compound  case  method  remark  XPS chemical shift of C 1s vs. C bonded to 4 H in CH4(g) (adsorbate-free surface work function added) [eV]
H_fcc/Ru(0001) at θ_H = 1  C atom (bonded to F, and to 3 Ru of the surface) of intact adsorbed CF, coverage 0.99 × 10¹⁴ cm⁻²  RPBE ΔSCF on r²SCAN+rVV10 geometries  not checked against measurements; at best metastable, as a reacted form is lower; a bond of the surface opens  -0.98